According to DFT-PBEsol, Ge_Zn^0 (8-fold site) in Ru4Zn2SnGe (P4/mmm) (32-atom simulation cell) has a density of states within about 0.4 eV of the Fermi level of 0.829 states/eV per atom.

At the WC level, MnIrPt2 (P4/mmm) shows a density of states within about 0.4 eV of the Fermi level of 0.907 states/eV per atom and a largest spin moment on one atom of 3.469 μB.

At the DFT-PBEsol level, Sr2Pt4Ga3Bi (C222) shows a density of states within about 0.4 eV of the Fermi level of 0.457 states/eV per atom.

According to SOGGA, Ti_Sc (next to 2 As, 3 Sb and 1 Te) in Sc4Sb2AsTe (P2/m) (1 out of 16) has a density of states within about 0.4 eV of the Fermi level of 0.405 states/eV per atom, a spin polarisation near the Fermi level of 6.87 %, a net spin moment of the cell of 0.809 μB and a largest spin moment on one atom of 0.568 μB.

According to revTPSS, Hf3Zr3B3N2 (Cm) has a density of states within about 0.4 eV of the Fermi level of 0.412 states/eV per atom.

At the hybrid DFT (HSE06) level, Pb_Ti (site 3 of 3) in Hf2Ti5N7 (R-3m) (6.67% Pb doping) shows a density of states within about 0.4 eV of the Fermi level of 0.251 states/eV per atom.

According to DFT-PBEsol, V_Li^0 in LiSr2RuO6 (Fm-3m) (40-atom simulation cell) has a density of states within about 0.4 eV of the Fermi level of 0.431 states/eV per atom.

According to r²SCAN+D3(BJ)-ATM, Pt5PdSe12 (C2/m) has a density of states within about 0.4 eV of the Fermi level of 0.166 states/eV per atom.

According to r²SCAN-L, Pd4CuNiIn6 (I4/mmm) has a density of states within about 0.4 eV of the Fermi level of 0.303 states/eV per atom.

According to HSE12s, CaPtGe (P31m) has a density of states within about 0.4 eV of the Fermi level of 0.336 states/eV per atom.

According to BEEF-vdW, NiTi (Pnma) has a density of states within about 0.4 eV of the Fermi level of 1.043 states/eV per atom.

At the SOGGA level, Sn_V (7-fold site) in V5S4 (I4/m) (1 out of 15) shows a density of states within about 0.4 eV of the Fermi level of 0.676 states/eV per atom.

At the DFT (r2SCAN) level, V_Cu^0 (site 2 of 7) in MnCu14Zn (Amm2) (48-atom simulation cell) shows a density of states within about 0.4 eV of the Fermi level of 0.332 states/eV per atom, a spin polarisation near the Fermi level of -12.86 %, a net spin moment of the cell of 12.69 μB and a largest spin moment on one atom of 3.982 μB.

At the optB88-vdW level, HfZrAs2S2 (C2) shows a density of states within about 0.4 eV of the Fermi level of 0.181 states/eV per atom.

At the LDA (VWN) level, Si_Ge in TiCu2Ge (P4/mmm) (25% Si doping) shows a density of states within about 0.4 eV of the Fermi level of 0.582 states/eV per atom.

According to MS1, BaMn2Al9 (P6/mmm) has a density of states within about 0.4 eV of the Fermi level of 0.347 states/eV per atom, a spin polarisation near the Fermi level of -40.24 % and a largest spin moment on one atom of 1.886 μB.

According to rVV10, HfTaNbWC4 (Cm) has a density of states within about 0.4 eV of the Fermi level of 0.320 states/eV per atom.

According to v2-sregTM, Co4PdNi2 (Cm) has a density of states within about 0.4 eV of the Fermi level of 1.084 states/eV per atom, a spin polarisation near the Fermi level of -70.92 % and a largest spin moment on one atom of 1.867 μB.

According to r²SCAN-L, Hf3TaRu2 (P4/mmm) has a density of states within about 0.4 eV of the Fermi level of 0.633 states/eV per atom.

According to r²SCAN+D3(BJ), Nb6Se3S (Amm2) has a density of states within about 0.4 eV of the Fermi level of 0.505 states/eV per atom and an energy of mixing from Nb3Se2 and Nb3S2 in the I4/mmm structure of 4.125 meV/atom.

According to r²SCAN+D3(BJ)-ATM, HfGe2 (C2/c) has a density of states within about 0.4 eV of the Fermi level of 0.269 states/eV per atom.

At the DFT (LDA) level, indium antimony telluride (In3SbTe2) (P-3m1) shows a density of states within about 0.4 eV of the Fermi level of 0.371 states/eV per atom.

At the BLYP level, Ni_Si^0 in Mg2Ni3Si Laves phase (24-atom simulation cell) shows a density of states within about 0.4 eV of the Fermi level of 0.608 states/eV per atom.

According to DFT-PBEsol, Y8P3Se4S (R-3m) has a density of states within about 0.4 eV of the Fermi level of 0.336 states/eV per atom.